First-principles data

Task: estimate the r2SCAN+rVV10 result for the reaction WF5* → WF4* + F* (further dissociation; following WF6 → WF5* + F*; the grafted W is bonded to one N of the surface) on clean TiN(100) (surface cell area 1.16 nm²) (remark: its electronic state is in doubt).
Answer: R(W-F) in the transition-state geometry, bond broken 2.97 angstrom and lower bound on the imaginary frequency of the transition state 142 1/cm